{"compound": "methylated amorphous SiO2 with 2.8 Si-CH3/nm² and 1.4 OH/nm² (model of SiOCH)", "system": "reaction O-[C3H9Si]* + AlHMe2 → O-AlHMe* + [C3H9Si]Me (AlHMe2 = hydridodimethylaluminium) at a full inhibitor layer of (dimethylamino)trimethylsilane (bound by SiMe3(NMe2) + H* → SiC3H9* + C2H7N; 0.7 per nm²), 1.45 nm² periodic slab, gas held at 10 Pa", "method": "transition-state theory on optB88-vdW//r2SCAN+rVV10", "remark": "not checked against measurements; one patch of a glass that a learned potential made; the slab may have a lower form; with estimated vibrations", "log10 k_fwd (k_fwd in s⁻¹, adsorbed reactant) at 250 °C": -1.5}
{"compound": "a-HfO2 (6.7 OH/nm²)", "system": "reaction O-H* + HfCp(OMe)3 → O-Hf(OMe)3* + CpH (HfCp(OMe)3 = (cyclopentadienyl)trimethoxohafnium) at a full inhibitor layer of butanethiol (bound by BuSH + OH* → C4H9S* + H2O; 3.3 per nm²), less one molecule per cell,, 1.19 nm² periodic slab, gas held at 10 Pa", "method": "transition-state theory on optB88-vdW//r2SCAN+rVV10", "remark": "not checked against measurements; one patch of a glass that a learned potential made; with estimated vibrations", "log10 k_fwd (k_fwd in s⁻¹, adsorbed reactant) at 250 °C": -1.2}
{"compound": "bare (110) face of tungsten", "system": "reaction MoCp2H2 → MoH(C5H5)2* + H* (MoCp2H2 = bis(cyclopentadienyl)dihydridomolybdenum) at a full inhibitor layer of butanethiol (bound by BuSH → C4H9S* + ½ H2; 6.1 per nm²), less one molecule per cell,, 1.48 nm² periodic slab, gas held at 10 Pa", "method": "transition-state theory on optB88-vdW//r2SCAN+rVV10", "remark": "not checked against measurements; from a constrained structure, not a true saddle; other bonds change too; the inhibitors move aside, over an unknown barrier; the reference layer relaxed to a lower form; the top may be a constrained point on the way into the layer; with estimated vibrations", "log10 k_fwd (k_fwd in s⁻¹, adsorbed reactant) at 250 °C": -7.4}
{"compound": "bare Ru(0001)", "system": "reaction Hf(MeCp)2Me2 → Hf(MeCp)Me2* + MeCp* (Hf(MeCp)2Me2 = dimethylbis(methylcyclopentadienyl)hafnium) at a full inhibitor layer of aniline (bound by aniline → C6H6N* + ½ H2; 1.9 per nm²), less one molecule per cell,, 1.57 nm² cell, gas at 10 Pa", "method": "transition-state theory on rev-vdW-DF2//r2SCAN+rVV10", "remark": "not checked against measurements; from a constrained structure, not a true saddle; other bonds change too; with estimated vibrations", "log10 k_fwd (k_fwd in s⁻¹, adsorbed reactant) at 250 °C": 10.3}
{"compound": "bare (111) face of copper", "system": "reaction HfCl4 → HfCl3* + Cl* at a full inhibitor layer of diethyl disulfide (bound by Et2S2 → 2 C2H5S*; 2.7 per nm²), 1.48 nm² periodic slab, gas held at 10 Pa", "method": "transition-state theory on rev-vdW-DF2//r2SCAN+rVV10", "remark": "not checked against measurements; an unconfirmed saddle; the inhibitors move aside, over an unknown barrier; with estimated vibrations", "log10 k_fwd (k_fwd in s⁻¹, adsorbed reactant) at 250 °C": 5.6}
{"compound": "clean TiN(100)", "system": "reaction SiMe2(C2H4CF3)(NMe2) → C7H15F3NSi* + H* (by C-H scission, with the H going to the surface's N; SiMe2(C2H4CF3)(NMe2) = (dimethylamino)dimethyl(3,3,3-trifluoropropyl)silane), 1.16 nm² periodic slab, gas held at 10 Pa", "method": "transition-state theory on rev-vdW-DF2//r2SCAN+rVV10", "remark": "this method missed its lab check on sticking probabilities; crowded by its periodic images; with estimated vibrations", "log10 k_fwd (k_fwd in s⁻¹, adsorbed reactant) at 250 °C": 3.1}